Simulation summary

GeSi4 [C2/m, #12] (+3% [010] uniaxial strain) was studied in GFN1-xTB (tight binding), where its energy relative to the unstrained cell equals 6.902 meV/atom and its uniaxial stress, positive in tension equals 3.226 GPa.
HfZrNbN3 [I4mm] (-1% biaxial strain in the (110) plane) was studied in DFT (r2SCAN), where its strain normal to the (110) plane equals 0.418 %.